Computed values

r²SCAN gives Sb_Si at the CoSi₂(111)/Ti(0001) coincidence interface (Si-terminated CoSi₂) (one solute atom per 0.86 nm², matched at 7:12 surface cells, rotated by 10.9°, Ti strained by -2.2% and -2.2%) (remark: not checked against measurements; an idealized interface, with no sites tried inside the Ti; the partner has distorted; the fracture surfaces are metastable; the host has moments that may be an artifact; the interface was relaxed in a higher electronic state; the conductor would break within itself first) a segregation energy to the Ti free surface created by fracture, relative to a substitutional solute in bulk CoSi₂ (negative if bound) of -2.57 eV.